Relaxed structures from a DFT study of Ti substituting for W at the coincidence interface of tetragonal WSi2(110) with N-terminated TiN(111)

They can include metastable forms and reference structures, such as a clean host or a free molecule. Learned potentials proposed many of the starting structures, and made any amorphous part.

A periodic cell (N36Si52Ti28W25), relaxed in r2SCAN with the first 30 atoms held:
141
Lattice="9.0291 0 0 4.4596 7.8509 0 0.211 0.8546 23.8092" pbc="T T T"
Ti 1.488 0.871 19.346
Ti 7.527 0.857 19.289
Ti 6.018 3.502 19.304
Ti 9.008 3.496 19.255
Ti 4.458 6.132 19.273
Ti 7.488 6.1 19.286
Ti 10.525 6.139 19.298
Ti 4.536 0.872 19.383
Ti 3.003 3.52 19.427
N 1.38 2.684 20.333
N 7.472 7.735 20.333
N 4.603 2.68 20.39
N 3.004 5.223 20.354
N 8.992 5.24 20.44
N 4.514 7.879 20.362
N 10.48 7.886 20.368
N 7.53 2.649 20.507
N 6.009 5.255 20.503
W 7.517 4.397 21.996
Si 5.136 3.008 22.128
Si 9.947 2.996 22.067
Si 9.708 5.662 22.109
Si 7.502 7.181 22.072
Si 7.518 1.8 22.158
Si 5.261 5.669 22.156
W 2.986 4.462 22.406
W 5.163 8.274 22.364
W 9.798 8.267 22.392
Si 12.005 7.001 22.517
Si 2.984 1.752 22.559
Si 8.393 4.147 0.609
W 8.432 1.551 0.734
Si 1.644 2.877 0.747
Si 6.197 2.868 0.672
W 6.154 5.461 0.733
Si 8.414 6.757 0.742
Si 1.661 0.227 0.818
Si 6.186 0.251 0.752
W 3.941 1.555 0.805
Si 3.914 4.154 0.756
W 10.655 5.466 0.811
Si 3.902 6.788 0.792
Si 2.827 0.89 3.03
Si 7.339 0.894 2.998
Si 5.06 2.19 3.033
Si 9.557 2.187 3.009
W 2.792 3.492 3.033
W 7.306 3.498 3.008
Si 5.056 4.809 2.995
Si 9.554 4.803 3.019
Si 7.279 6.099 3.001
Si 11.782 6.1 3.023
W 5.02 7.421 3.032
W 9.534 7.427 3.032
Si 1.691 0.212 5.294
Si 6.205 0.208 5.284
W 3.946 1.53 5.296
W 8.461 1.519 5.285
Si 1.685 2.833 5.298
Si 6.205 2.836 5.284
Si 3.911 4.13 5.292
Si 8.432 4.13 5.285
W 6.172 5.449 5.277
W 10.69 5.439 5.294
Si 3.91 6.756 5.288
Si 8.436 6.762 5.274
W 7.335 3.451 7.539
Si 5.058 4.777 7.538
Si 7.332 6.091 7.503
W 5.032 7.413 7.543
W 9.551 7.396 7.536
Si 2.842 0.864 7.59
Si 7.341 0.851 7.564
Si 5.067 2.155 7.588
Si 9.593 2.164 7.578
W 2.803 3.462 7.596
Si 9.577 4.778 7.598
Si 11.81 6.086 7.583
W 6.196 5.402 9.642
W 8.455 1.489 9.809
Si 6.246 2.807 9.83
Si 3.952 4.123 9.838
W 10.699 5.455 9.832
Si 3.939 6.75 9.835
Si 8.438 6.696 9.838
Si 6.199 7.942 9.756
Si 10.671 8.03 9.809
W 3.971 1.445 9.874
Si 8.416 4.114 9.859
Si 1.647 2.868 9.998
Si 5.37 4.891 11.79
Ti 1.596 1.092 12.091
W 3.081 3.551 12.121
Si 4.431 0.907 12.246
Si 7.983 1.321 12.169
Si 10.382 6.037 12.248
N 10.287 7.777 12.942
N 4.53 2.457 13.235
N 11.835 5.378 13.209
N 7.521 8.01 13.212
N 4.429 8.055 13.181
N 7.524 2.538 13.309
N 1.53 2.661 13.29
N 5.973 5.266 13.333
N 9.098 5.33 13.279
Ti 7.591 4.379 14.218
Ti 5.96 7.058 14.327
Ti 10.503 4.346 14.444
Ti 4.42 4.373 14.355
Ti 12.069 7.008 14.4
Ti 3.012 1.818 14.536
Ti 6 1.838 14.483
Ti 9.118 1.852 14.515
Ti 8.901 6.998 14.479
N 7.517 0.885 15.618
N 5.999 3.51 15.59
N 8.98 3.563 15.64
N 4.464 6.143 15.579
N 7.468 6.118 15.582
N 10.497 6.161 15.633
N 1.523 0.87 15.668
N 4.521 0.893 15.675
N 3.016 3.543 15.668
Ti 7.53 2.633 16.841
Ti 6.009 5.259 16.765
Ti 8.981 5.25 16.824
Ti 7.476 7.882 16.849
Ti 4.48 2.627 16.887
Ti 1.51 2.654 16.863
Ti 2.969 5.271 16.858
Ti 4.434 7.887 16.861
Ti 10.497 7.881 16.877
N 7.479 4.388 18.047
N 5.978 6.976 18.035
N 3.016 1.77 18.111
N 6.02 1.776 18.072
N 9.025 1.768 18.064
N 4.503 4.385 18.061
N 10.508 4.389 18.066
N 8.979 6.988 18.055
N 12.001 7 18.093

A periodic cell (N36Si52Ti28W25), relaxed in r2SCAN with the first 30 atoms held:
141
Lattice="9.0291 0 0 4.4596 7.8509 0 0.211 0.8546 23.8092" pbc="T T T"
Ti 1.488 0.871 19.346
Ti 7.527 0.857 19.289
Ti 6.018 3.502 19.304
Ti 9.008 3.496 19.255
Ti 4.458 6.132 19.273
Ti 7.488 6.1 19.286
Ti 10.525 6.139 19.298
Ti 4.536 0.872 19.383
Ti 3.003 3.52 19.427
N 1.38 2.684 20.333
N 7.472 7.735 20.333
N 4.603 2.68 20.39
N 3.004 5.223 20.354
N 8.992 5.24 20.44
N 4.514 7.879 20.362
N 10.48 7.886 20.368
N 7.53 2.649 20.507
N 6.009 5.255 20.503
W 7.517 4.397 21.996
Si 5.136 3.008 22.128
Si 9.947 2.996 22.067
Si 9.708 5.662 22.109
Si 7.502 7.181 22.072
Si 7.518 1.8 22.158
Si 5.261 5.669 22.156
W 2.986 4.462 22.406
W 5.163 8.274 22.364
W 9.798 8.267 22.392
Si 12.005 7.001 22.517
Si 2.984 1.752 22.559
Si 8.348 4.161 0.606
W 8.383 1.566 0.733
Si 6.15 2.882 0.677
Si 10.627 2.89 0.742
W 6.109 5.476 0.735
Si 8.37 6.772 0.74
Si 1.615 0.244 0.817
Si 6.142 0.265 0.757
W 3.896 1.57 0.811
Si 3.869 4.169 0.763
W 10.608 5.479 0.805
Si 3.857 6.805 0.791
Si 2.741 0.914 3.03
Si 7.256 0.92 3.003
Si 4.977 2.215 3.038
Si 9.471 2.212 3.011
W 2.706 3.516 3.031
W 7.221 3.522 3.007
Si 4.972 4.834 2.999
Si 9.468 4.828 3.017
Si 7.196 6.124 3.003
Si 11.696 6.127 3.022
W 4.936 7.445 3.033
W 9.45 7.451 3.032
Si 1.564 0.248 5.296
Si 6.086 0.246 5.292
W 3.825 1.564 5.289
W 8.336 1.559 5.289
Si 6.087 2.873 5.283
Si 10.586 2.868 5.297
Si 3.785 4.168 5.289
Si 8.306 4.163 5.292
W 6.051 5.481 5.282
W 10.562 5.478 5.287
Si 8.311 6.799 5.276
Si 12.812 6.793 5.285
Si 4.875 4.814 7.521
Si 7.163 6.138 7.529
W 9.403 7.449 7.53
W 4.867 7.461 7.532
Si 2.673 0.913 7.553
Si 7.194 0.908 7.591
Si 4.917 2.211 7.577
Si 9.428 2.215 7.632
W 2.638 3.515 7.567
W 7.174 3.503 7.57
Si 9.425 4.828 7.57
Si 11.657 6.134 7.601
W 5.993 5.499 9.646
Si 5.987 8.018 9.735
W 3.779 1.539 9.796
Si 8.241 4.259 9.822
W 10.506 5.509 9.833
Si 8.27 6.812 9.817
Si 10.483 8.074 9.818
W 8.259 1.519 9.893
Si 6.012 2.874 9.868
Si 3.745 4.18 9.854
Si 3.781 6.762 9.871
Si 1.573 2.896 10.025
Si 6.739 4.844 11.774
Ti 1.506 1.068 12.115
W 9.045 3.556 12.093
Si 4.178 1.284 12.162
Si 7.718 0.938 12.258
Si 10.702 6.042 12.262
N 10.784 7.79 12.928
N 9.262 5.384 13.206
N 4.504 8.005 13.22
N 7.594 8.044 13.169
N 7.593 2.447 13.254
N 4.578 2.522 13.311
N 1.539 2.651 13.292
N 6.091 5.237 13.311
N 2.959 5.34 13.301
Ti 4.495 4.372 14.259
Ti 7.659 4.359 14.295
Ti 6.076 7.038 14.323
Ti 10.599 4.336 14.431
Ti 8.981 7.013 14.419
Ti 6.084 1.833 14.484
Ti 2.99 1.856 14.501
Ti 12.163 6.988 14.471
Ti 9.094 1.802 14.556
N 4.576 0.89 15.635
N 6.063 3.508 15.583
N 4.561 6.112 15.581
N 7.562 6.13 15.575
N 10.56 6.156 15.635
N 1.57 0.865 15.666
N 7.573 0.877 15.663
N 3.081 3.547 15.653
N 9.053 3.548 15.657
Ti 7.564 2.635 16.845
Ti 6.048 5.253 16.755
Ti 9.048 5.261 16.824
Ti 1.562 2.648 16.867
Ti 4.525 2.611 16.874
Ti 3.029 5.249 16.856
Ti 4.512 7.861 16.861
Ti 7.547 7.889 16.853
Ti 10.551 7.883 16.878
N 6.018 6.973 18.036
N 3.042 1.77 18.111
N 6.044 1.776 18.073
N 9.051 1.763 18.065
N 4.544 4.383 18.052
N 7.519 4.388 18.051
N 10.542 4.383 18.068
N 9.013 6.994 18.057
N 12.03 6.989 18.09

A periodic cell (N36Si52Ti28W25), relaxed in r2SCAN with the first 30 atoms held:
141
Lattice="9.0291 0 0 4.4596 7.8509 0 0.211 0.8546 23.8092" pbc="T T T"
Ti 1.488 0.871 19.346
Ti 7.527 0.857 19.289
Ti 6.018 3.502 19.304
Ti 9.008 3.496 19.255
Ti 4.458 6.132 19.273
Ti 7.488 6.1 19.286
Ti 10.525 6.139 19.298
Ti 4.536 0.872 19.383
Ti 3.003 3.52 19.427
N 1.38 2.684 20.333
N 7.472 7.735 20.333
N 4.603 2.68 20.39
N 3.004 5.223 20.354
N 8.992 5.24 20.44
N 4.514 7.879 20.362
N 10.48 7.886 20.368
N 7.53 2.649 20.507
N 6.009 5.255 20.503
W 7.517 4.397 21.996
Si 5.136 3.008 22.128
Si 9.947 2.996 22.067
Si 9.708 5.662 22.109
Si 7.502 7.181 22.072
Si 7.518 1.8 22.158
Si 5.261 5.669 22.156
W 2.986 4.462 22.406
W 5.163 8.274 22.364
W 9.798 8.267 22.392
Si 12.005 7.001 22.517
Si 2.984 1.752 22.559
Si 8.386 4.161 0.609
W 8.423 1.566 0.731
Si 1.635 2.89 0.747
Si 6.189 2.883 0.674
W 6.147 5.476 0.731
Si 8.407 6.77 0.744
Si 1.652 0.243 0.819
Si 6.179 0.265 0.752
W 3.933 1.569 0.804
Si 3.908 4.168 0.757
W 10.647 5.48 0.812
Si 3.893 6.803 0.792
Si 2.811 0.916 3.031
Si 7.325 0.92 2.998
Si 5.046 2.216 3.034
Si 9.542 2.215 3.01
W 2.778 3.517 3.031
W 7.292 3.524 3.006
Si 5.041 4.837 2.995
Si 9.538 4.83 3.021
Si 7.266 6.126 3.003
Si 11.768 6.128 3.028
W 5.006 7.448 3.032
W 9.519 7.455 3.031
Si 6.184 0.247 5.287
Si 1.671 0.253 5.292
W 3.922 1.57 5.295
W 8.436 1.564 5.279
Si 1.66 2.876 5.301
Si 6.18 2.876 5.28
Si 3.889 4.173 5.288
Si 8.414 4.174 5.296
W 6.154 5.486 5.269
W 10.668 5.481 5.284
Si 3.885 6.796 5.3
Si 8.416 6.8 5.281
W 7.304 3.507 7.54
Si 5.023 4.832 7.525
Si 7.3 6.157 7.505
W 5.002 7.47 7.526
W 9.524 7.451 7.537
Si 2.806 0.908 7.604
Si 7.31 0.906 7.567
Si 5.045 2.208 7.588
Si 9.563 2.22 7.573
W 2.771 3.515 7.582
Si 9.555 4.837 7.64
Si 11.769 6.126 7.597
W 6.131 5.494 9.625
W 3.961 1.533 9.844
W 8.45 1.539 9.802
Si 6.2 2.856 9.807
Si 3.914 4.181 9.831
Si 8.336 4.283 9.833
Si 3.908 6.817 9.805
Si 6.135 8.036 9.835
Si 10.656 8.067 9.844
Ti 10.641 5.472 9.896
Si 8.397 6.806 9.874
Si 1.721 2.762 9.971
Si 5.34 4.935 11.777
W 9.305 3.468 12.012
W 3.073 3.598 12.121
Si 8.157 1.141 12.153
Si 10.417 6.126 12.246
Si 4.348 0.875 12.259
N 10.268 7.791 13.011
N 4.492 2.435 13.242
N 7.62 2.533 13.19
N 9.118 5.242 13.197
N 11.856 5.383 13.222
N 1.559 2.599 13.29
N 5.994 5.238 13.32
N 4.37 7.948 13.298
N 7.573 7.93 13.293
Ti 7.543 4.318 14.233
Ti 6.017 7.073 14.251
Ti 6.024 1.795 14.438
Ti 4.449 4.337 14.358
Ti 12.05 6.947 14.445
Ti 2.943 1.781 14.451
Ti 9.133 1.794 14.515
Ti 10.546 4.352 14.508
Ti 8.932 6.952 14.492
N 4.532 0.871 15.648
N 7.515 0.879 15.623
N 6.017 3.494 15.576
N 8.992 3.529 15.646
N 4.473 6.127 15.579
N 7.466 6.101 15.576
N 1.536 0.837 15.656
N 3.039 3.508 15.676
N 10.504 6.131 15.666
Ti 7.517 2.622 16.84
Ti 6.012 5.242 16.764
Ti 8.98 5.241 16.822
Ti 1.529 2.617 16.875
Ti 4.507 2.611 16.869
Ti 2.966 5.245 16.867
Ti 4.452 7.882 16.858
Ti 7.481 7.871 16.856
Ti 10.511 7.853 16.882
N 7.48 4.376 18.049
N 5.984 6.968 18.033
N 3.02 1.757 18.105
N 6.024 1.764 18.069
N 9.028 1.76 18.062
N 4.508 4.368 18.059
N 10.514 4.373 18.067
N 8.983 6.98 18.057
N 12.008 6.985 18.096

A periodic cell (N36Si52Ti28W25), relaxed in r2SCAN with the first 30 atoms held:
141
Lattice="9.0291 0 0 4.4596 7.8509 0 0.211 0.8546 23.8092" pbc="T T T"
Ti 1.488 0.871 19.346
Ti 7.527 0.857 19.289
Ti 6.018 3.502 19.304
Ti 9.008 3.496 19.255
Ti 4.458 6.132 19.273
Ti 7.488 6.1 19.286
Ti 10.525 6.139 19.298
Ti 4.536 0.872 19.383
Ti 3.003 3.52 19.427
N 1.38 2.684 20.333
N 7.472 7.735 20.333
N 4.603 2.68 20.39
N 3.004 5.223 20.354
N 8.992 5.24 20.44
N 4.514 7.879 20.362
N 10.48 7.886 20.368
N 7.53 2.649 20.507
N 6.009 5.255 20.503
W 7.517 4.397 21.996
Si 5.136 3.008 22.128
Si 9.947 2.996 22.067
Si 9.708 5.662 22.109
Si 7.502 7.181 22.072
Si 7.518 1.8 22.158
Si 5.261 5.669 22.156
W 2.986 4.462 22.406
W 5.163 8.274 22.364
W 9.798 8.267 22.392
Si 12.005 7.001 22.517
Si 2.984 1.752 22.559
Si 8.386 4.158 0.609
W 8.425 1.562 0.734
Si 1.637 2.888 0.747
Si 6.19 2.879 0.673
W 6.148 5.472 0.732
Si 8.408 6.768 0.742
Si 1.653 0.239 0.819
Si 6.18 0.261 0.752
W 3.934 1.566 0.805
Si 3.908 4.165 0.756
W 10.648 5.477 0.811
Si 3.895 6.799 0.791
Si 2.815 0.91 3.031
Si 7.328 0.914 2.998
Si 5.048 2.21 3.033
Si 9.545 2.207 3.009
W 2.781 3.511 3.033
W 7.294 3.518 3.007
Si 5.044 4.83 2.996
Si 9.542 4.824 3.019
Si 7.267 6.12 3.001
Si 11.771 6.121 3.024
W 5.008 7.441 3.034
W 9.522 7.448 3.032
Si 1.673 0.242 5.295
Si 6.186 0.239 5.284
W 3.927 1.559 5.299
W 8.441 1.554 5.285
Si 1.668 2.863 5.299
Si 6.186 2.865 5.277
Si 3.894 4.159 5.291
Si 8.415 4.16 5.285
W 6.158 5.474 5.277
W 10.674 5.47 5.293
Si 3.894 6.787 5.296
Si 8.418 6.793 5.274
W 7.314 3.493 7.547
Si 5.035 4.818 7.537
Si 7.3 6.146 7.504
W 9.531 7.429 7.538
W 5.006 7.453 7.539
Si 2.812 0.896 7.602
Si 7.318 0.89 7.564
Si 5.05 2.192 7.585
Si 9.571 2.2 7.578
W 2.777 3.505 7.596
Si 9.562 4.82 7.59
Si 11.785 6.12 7.586
W 6.147 5.484 9.641
W 3.968 1.512 9.839
W 8.436 1.521 9.812
Si 6.213 2.85 9.837
Si 3.928 4.166 9.835
Si 8.361 4.224 9.775
Si 3.917 6.8 9.826
Si 8.387 6.783 9.839
Si 10.651 8.064 9.81
W 10.646 5.489 9.869
Si 6.13 8.038 9.86
Si 1.712 2.761 9.985
Si 5.343 4.933 11.786
Ti 9.217 3.524 12.089
W 3.048 3.593 12.114
Si 4.356 0.878 12.245
Si 8.097 1.115 12.168
Si 10.445 6.086 12.251
N 10.288 7.78 12.942
N 4.503 2.442 13.22
N 7.645 2.539 13.19
N 9.13 5.246 13.216
N 11.858 5.384 13.225
N 1.519 2.671 13.284
N 5.982 5.239 13.329
N 7.58 7.938 13.281
N 13.39 7.95 13.299
Ti 7.528 4.347 14.308
Ti 6.015 7.077 14.255
Ti 2.955 1.785 14.432
Ti 6.046 1.824 14.426
Ti 4.433 4.339 14.353
Ti 9.141 1.807 14.511
Ti 10.551 4.374 14.545
Ti 8.925 6.941 14.475
Ti 12.058 6.957 14.461
N 1.537 0.848 15.645
N 4.532 0.881 15.643
N 7.514 0.888 15.619
N 6.004 3.495 15.584
N 4.472 6.13 15.581
N 7.464 6.119 15.581
N 3.033 3.507 15.665
N 8.99 3.533 15.665
N 10.499 6.145 15.665
Ti 7.515 2.616 16.846
Ti 6.014 5.246 16.762
Ti 8.981 5.254 16.828
Ti 7.47 7.875 16.842
Ti 1.525 2.626 16.864
Ti 4.496 2.625 16.865
Ti 2.969 5.249 16.878
Ti 4.452 7.893 16.857
Ti 10.506 7.858 16.875
N 7.479 4.379 18.049
N 5.983 6.971 18.032
N 3.022 1.758 18.101
N 6.023 1.767 18.068
N 9.029 1.762 18.065
N 4.509 4.371 18.061
N 10.516 4.378 18.072
N 8.98 6.986 18.056
N 12.005 6.993 18.096

A slab (N36Si52Ti28W25), relaxed in r2SCAN with the first 30 atoms held:
141
Lattice="9.0291 0 0 4.4596 7.8509 0 0 0 35.81" pbc="T T F"
Ti 9.008 3.496 12.332
Ti 1.488 0.871 12.423
Ti 7.527 0.857 12.367
Ti 6.018 3.502 12.382
Ti 4.458 6.132 12.35
Ti 7.488 6.1 12.364
Ti 10.525 6.139 12.375
Ti 4.536 0.872 12.461
Ti 3.003 3.52 12.505
N 0.054 0.028 13.44
N 6.02 0.035 13.446
N 10.409 2.684 13.41
N 3.004 5.223 13.431
N 7.472 7.735 13.411
N 4.603 2.68 13.467
N 8.992 5.24 13.517
N 7.53 2.649 13.585
N 6.009 5.255 13.58
Si 9.947 2.996 15.145
W 7.517 4.397 15.073
Si 7.518 1.8 15.235
Si 5.136 3.008 15.206
Si 5.261 5.669 15.233
Si 9.708 5.662 15.187
Si 7.502 7.181 15.15
W 0.703 0.423 15.442
W 5.338 0.416 15.47
W 2.986 4.462 15.484
Si 2.984 1.752 15.637
Si 12.005 7.001 15.594
Ti 9.023 3.494 5.455
N 7.643 2.696 6.389
N 10.405 2.701 6.385
N 9.012 5.093 6.386
N 3.035 0.015 6.469
N 6.019 0.016 6.473
N 9.044 0.028 6.522
N 4.509 2.611 6.474
N 2.971 5.23 6.526
N 6.01 5.233 6.517
Ti 3.023 1.738 7.263
Ti 5.998 1.74 7.283
Ti 4.488 4.359 7.28
Ti 5.979 6.987 7.276
Ti 8.985 7.004 7.274
Ti 11.989 6.987 7.271
Ti 9.028 1.626 7.513
Ti 7.393 4.433 7.49
Ti 10.617 4.431 7.524
N 1.533 0.894 8.723
N 4.52 0.883 8.689
N 7.518 0.888 8.72
N 3.001 3.481 8.732
N 6.008 3.484 8.728
N 7.51 6.124 8.72
N 10.495 6.123 8.723
N 9.03 3.497 8.821
N 4.489 6.114 8.764
Ti 3.006 0.001 9.891
Ti 4.507 2.649 9.914
Ti 5.991 5.25 9.929
Ti 4.468 7.848 9.941
Ti 10.523 7.849 9.9
Ti 1.499 2.633 9.969
Ti 7.533 2.64 9.954
Ti 9.002 5.231 9.952
Ti 3.004 5.259 9.954
N 9.03 1.747 11.134
N 3.022 1.755 11.147
N 6.013 1.756 11.132
N 4.5 4.36 11.15
N 7.493 4.377 11.143
N 10.527 4.377 11.143
N 5.993 6.991 11.129
N 8.993 6.999 11.122
N 11.995 6.994 11.169
Si 8.593 5.019 17.497
Si 6.386 1.123 17.64
W 8.63 2.422 17.615
Si 6.395 3.74 17.562
Si 10.87 3.748 17.636
Si 4.116 5.026 17.646
W 6.353 6.334 17.618
Si 8.613 7.627 17.632
Si 1.861 1.1 17.708
W 4.14 2.426 17.691
W 10.855 6.337 17.698
Si 13.128 7.659 17.68
W 0.748 0.456 19.92
W 5.262 0.459 19.918
Si 3.012 1.771 19.919
Si 7.527 1.776 19.888
Si 5.251 3.076 19.92
Si 9.747 3.072 19.897
W 2.983 4.376 19.918
W 7.497 4.38 19.891
Si 5.245 5.694 19.892
Si 9.743 5.688 19.913
Si 7.47 6.984 19.893
Si 11.974 6.987 19.912
Si 1.868 1.107 22.196
Si 6.389 1.105 22.174
W 4.124 2.423 22.17
W 8.635 2.422 22.169
Si 6.384 3.733 22.166
Si 10.89 3.729 22.177
Si 4.096 5.035 22.191
Si 8.613 5.031 22.179
W 6.354 6.34 22.163
W 10.871 6.341 22.179
Si 8.607 7.656 22.173
Si 13.116 7.655 22.183
W 0.768 0.45 24.411
W 5.265 0.457 24.408
Si 5.231 3.058 24.435
W 2.975 4.373 24.449
W 7.495 4.398 24.427
Si 7.49 7.009 24.447
Si 2.996 1.766 24.461
Si 7.527 1.758 24.458
Si 9.752 3.065 24.475
Si 5.244 5.716 24.456
Si 9.762 5.695 24.456
Si 11.998 7.006 24.52
W 8.616 2.445 26.614
Si 6.343 3.659 26.638
Si 4.127 5.039 26.647
Si 1.845 1.099 26.705
Si 6.373 1.071 26.713
W 4.141 2.405 26.674
Si 8.666 5.054 26.7
W 6.371 6.308 26.654
W 10.882 6.37 26.697
Si 8.629 7.671 26.739
Si 10.86 3.692 26.845
Si 13.175 7.787 27.052
Si 7.408 4.211 28.684
W 3.156 4.432 28.783
Si 5.194 5.712 28.767
Si 5.195 3.103 28.892
Si 11.939 6.87 28.954

A slab (N36Si52Ti28W25), relaxed in r2SCAN with the first 30 atoms held:
141
Lattice="9.0291 0 0 4.4596 7.8509 0 0 0 35.81" pbc="T T F"
Ti 9.008 3.496 12.332
Ti 1.488 0.871 12.423
Ti 7.527 0.857 12.367
Ti 6.018 3.502 12.382
Ti 4.458 6.132 12.35
Ti 7.488 6.1 12.364
Ti 10.525 6.139 12.375
Ti 4.536 0.872 12.461
Ti 3.003 3.52 12.505
N 0.054 0.028 13.44
N 6.02 0.035 13.446
N 10.409 2.684 13.41
N 3.004 5.223 13.431
N 7.472 7.735 13.411
N 4.603 2.68 13.467
N 8.992 5.24 13.517
N 7.53 2.649 13.585
N 6.009 5.255 13.58
Si 9.947 2.996 15.145
W 7.517 4.397 15.073
Si 7.518 1.8 15.235
Si 5.136 3.008 15.206
Si 5.261 5.669 15.233
Si 9.708 5.662 15.187
Si 7.502 7.181 15.15
W 0.703 0.423 15.442
W 5.338 0.416 15.47
W 2.986 4.462 15.484
Si 2.984 1.752 15.637
Si 12.005 7.001 15.594
Ti 10.52 4.37 5.421
N 10.527 2.743 6.391
N 9.105 5.186 6.387
N 11.924 5.19 6.386
N 3.034 0.015 6.483
N 6.029 0.008 6.481
N 9.033 0.019 6.488
N 4.505 2.628 6.484
N 7.52 2.629 6.477
N 5.997 5.231 6.484
Ti 3.025 1.742 7.268
Ti 9.002 1.749 7.276
Ti 6.013 1.75 7.291
Ti 4.508 4.349 7.277
Ti 7.493 4.349 7.252
Ti 5.973 6.982 7.281
Ti 8.995 7.005 7.263
Ti 11.991 7.008 7.27
Ti 10.524 4.373 7.812
N 1.526 0.906 8.732
N 4.514 0.888 8.732
N 7.533 0.882 8.714
N 6.005 3.505 8.725
N 4.475 6.109 8.723
N 7.509 6.117 8.733
N 3.02 3.483 8.779
N 9 3.487 8.771
N 10.506 6.145 8.767
Ti 0.011 0.011 9.915
Ti 3.019 0.008 9.911
Ti 4.477 2.642 9.922
Ti 7.54 2.649 9.891
Ti 5.999 5.249 9.9
Ti 10.499 7.831 9.907
Ti 1.508 2.587 9.977
Ti 3.026 5.273 9.986
Ti 8.971 5.265 9.961
N 9.016 1.748 11.13
N 6.021 1.76 11.134
N 4.516 4.362 11.148
N 7.487 4.365 11.137
N 10.518 4.373 11.148
N 5.986 6.987 11.112
N 8.99 7.004 11.137
N 3.024 1.75 11.165
N 12 7.008 11.166
Si 8.594 5.02 17.496
Si 6.387 1.123 17.64
W 8.63 2.422 17.617
Si 6.395 3.74 17.563
Si 10.87 3.748 17.637
Si 4.116 5.027 17.646
W 6.354 6.335 17.618
Si 8.614 7.628 17.633
Si 1.861 1.101 17.708
W 4.14 2.427 17.692
W 10.855 6.338 17.699
Si 13.128 7.659 17.681
W 0.749 0.456 19.921
W 5.263 0.46 19.918
Si 3.013 1.772 19.919
Si 7.527 1.777 19.888
Si 5.252 3.077 19.92
Si 9.748 3.073 19.897
W 2.983 4.377 19.918
W 7.498 4.382 19.891
Si 5.246 5.695 19.893
Si 9.743 5.689 19.913
Si 7.47 6.986 19.893
Si 11.975 6.987 19.913
Si 1.87 1.108 22.197
Si 6.39 1.106 22.175
W 4.125 2.424 22.17
W 8.636 2.423 22.17
Si 6.386 3.735 22.167
Si 10.891 3.73 22.178
Si 4.097 5.036 22.191
Si 8.614 5.032 22.179
W 6.355 6.341 22.163
W 10.872 6.343 22.179
Si 8.608 7.657 22.174
Si 13.117 7.656 22.184
W 0.769 0.452 24.412
W 5.267 0.458 24.409
Si 5.233 3.059 24.436
W 2.977 4.374 24.45
W 7.497 4.4 24.427
Si 7.492 7.011 24.447
Si 2.998 1.768 24.462
Si 7.529 1.759 24.459
Si 9.754 3.067 24.475
Si 5.246 5.718 24.457
Si 9.764 5.696 24.456
Si 12 7.008 24.521
W 8.618 2.446 26.613
Si 6.346 3.66 26.64
Si 4.129 5.04 26.647
Si 1.847 1.101 26.705
Si 6.375 1.073 26.713
W 4.143 2.406 26.675
Si 8.667 5.055 26.702
W 6.373 6.31 26.654
W 10.884 6.372 26.698
Si 8.631 7.673 26.74
Si 10.862 3.693 26.846
Si 13.178 7.788 27.052
Si 7.409 4.219 28.687
W 3.159 4.433 28.783
Si 5.196 5.713 28.766
Si 5.199 3.106 28.893
Si 11.942 6.872 28.955
